Calculated properties

[optPBE-vdW] La₃Co₂Sn₇ (space group No. 10), Zn replacing Co, 1 out of 4: DOS within ~0.4 eV of EF = 0.590 states/eV per atom
[HSE06] Li₂SiO₃ (space group No. 36), Al replacing Si, 1 out of 6: calculated largest gap near EF = 5.509 eV, calculated energy separation between the highest filled and lowest empty states = 1.536 eV, net spin magnetisation per cell = 1 Bohr magnetons, highest spin moment of any atom = 0.402 Bohr magnetons
[PBEsol] ZrP₂O₆F₂, neutral F monovacancy in a sheet, supercell of 33 atoms (remark: doubtful): electron affinity = 4.79 eV
[optB86b-vdW] CdHgZnSe₃(010) (space group No. 8), 4.2 Å thick film (remark: doubtful: it includes the strain energy of another functional's geometry): surface formation energy = 0.34 J/m^2
[PBEsol] Ba₄Y₄SbAs₃ (space group No. 38): enthalpy of formation = -0.92 eV atom⁻¹
[PBEsol+SOC] MnPtSe₄ (space group No. 12), two-dimensional structure, 2-layer-thick film (remark: not the ground state): highest spin moment of any atom = 3.015 Bohr magnetons, magnitude of the largest atomic orbital magnetic moment = 0.030 Bohr magnetons
[PBEsol] SrRuIrSi₂(100) (space group No. 119), 8.3 Å thick film: surface formation energy = 1.96 J/m^2
[r²SCAN+SOC] CdSn3Se4 (space group R-3m): calculated energy separation between the highest filled and lowest empty states = 0.020 eV